Calculated properties

| Formula | Symmetry | Case | Functional | Mean distance from Si to 4 Ga neighbours (for the defect's Si, 64-site cell, one k-point) [Å] |
|---|---|---|---|---|
| zincblende GaSb | No. 216 | nearest-neighbor Si_Sb–Va_Sb pair, charge 0, C1 symmetry | PBEsol at r2SCAN's lattice | 2.426 |